DFT results

- heavily doped InGaZnO4 (R3m) in which 1.4×10²¹ rhenium atoms per cm³ replace 11.1% of the gallium atoms, crystalline, Ga and Zn in distinct layers, ordered neutral dopants, lattice constants fixed at pristine r2SCAN values, dopant site symmetry m, SOC neglected: HSE06 on r2SCAN geometries (remark: not checked against measurements; another form is close in energy, and other methods may prefer it) calculated average energy of the second-lowest in-gap majority-spin Re d state, referenced to the valence band maximum 1.79 eV, calculated bottom of the second-lowest majority-spin Re d level in the gap (above the valence band edge) 1.70 eV, calculated top of the second-lowest majority-spin Re d level in the gap (above the valence band edge) 1.87 eV, second-lowest majority-spin Re-d gap level occupancy 100 %, share on Re of the second-lowest majority-spin Re d level in the gap 65 %